Sr3Ag2Cd2P4 (space group P-3m1) by DFT-PBEsol (remark: without LO-TO splitting) => highest phonon wavenumber at q = 0 (without LO–TO splitting) 257 cm⁻¹
SnCo3CaGe (space group P-6m2), on the lattice of CaRh3SnGe by DFT-PBEsol (remark: without LO-TO splitting) => highest phonon wavenumber at q = 0 (without LO–TO splitting) 243 cm⁻¹